DFT results

GaIn3Sb4 (ε = −0.8%)
functional: PBEsol
formation energy with respect to the binary compounds: 10.3 meV atom⁻¹